Calculated properties

[r²SCAN] SrMg9Ga2 (space group I41/amd): abs. cross section per particle volume (small sphere in water, 400–700 nm) = 9.5 μm²/μm³, abs. cross section per particle volume (small sphere in water, 700–1350 nm) = 2.4 μm²/μm³